Simulation summary

Crystal & Symmetry & Theory & Remark & Calculated band gap [eV] & experimental value \\
\hline
Ni7SnGe12O32 & Cm & r²SCAN+U & - & 1.08 & - \\
Mn3V2O8 & Cmce & HSE06 hybrid DFT & - & 3.04 & - \\
NbCuGa & Amm2 & r2SCAN meta-GGA & - & 0.00 & - \\
HoSbTe3 & R3m & HSE06 hybrid DFT & 4f levels left out & 1.10 & - \\
cubic Ba₄HfSb₄ & P4̄3n, #218 & HSE06 hybrid DFT & - & 1.52 & - \\
tetragonal CuAl₃P₂Se₂ & P4̄m2, #115 & HSE06 hybrid DFT & - & 1.89 & - \\
triclinic Cs₇CaHg₄Ge₄Te₁₆ & P1, #1 & HSEsol & - & 0.00 & - \\
tetragonal ordered Ba₀.₂₅Ca₀.₇₅TiO₃ & I4mm, #107 & HSE06 hybrid DFT & - & 3.64 & - \\
rhombohedral Sc₃GaO₆ & R3̄, #148 & HSE06 hybrid DFT & - & 6.26 & - \\
triclinic Be₁₆PbSi₁₅As₁₆P₁₆ & P1, #1 & r²SCANh & - & 1.72 & - \\
orthorhombic V₃GaN & Cmcm, #63 & HSE06 hybrid DFT & - & 0.00 & - \\
monoclinic MgIn₂GeN₄ & Pc, #7 & DD-RSH-CAM with spin-orbit coupling & - & 2.42 & - \\
tetragonal Rb₂GeTe₅ & I4/mcm, #140 & HSE06 hybrid DFT & - & 0.87 & - \\
MgCd2Se3 & Imm2 & G0W0 with spin-orbit coupling & - & 2.49 & - \\
Ga2GeSe & I-42d & an optimally tuned hybrid with spin-orbit coupling & - & 1.16 & - \\
triclinic Ac₅C₂Br₉ & P1̄, #2 & HSE06 hybrid DFT & - & 2.14 & - \\
rhombohedral CdAlAsS & R3m, #160 & HSE06 hybrid DFT & - & 2.19 & - \\
BeCdGe2P4 & I-4 & HSE06 hybrid DFT & - & 1.74 & - \\
α-elemental gadolinium & - & r²SCAN+rVV10 & - & 0.00 & band gap = 0 eV (α, a metal, no gap) \\
monoclinic NaSbBr₄ & C2/c, #15 & HSE06 hybrid DFT & - & 3.41 & - \\
monoclinic LaIn₇Se₂₀ & Cm, #8 & HSE06 hybrid DFT & - & 1.47 & - \\
orthorhombic AgCu₂PS₄ & Pmn2₁, #31 & HSE06+D3 & - & 2.64 & - \\
NaCl-type tin monoarsenide & - & r2SCAN meta-GGA & - & 0.00 & - \\
trigonal Bi₄GeS₇ & P3̄m1, #164 & HSE06 hybrid DFT & - & 1.11 & - \\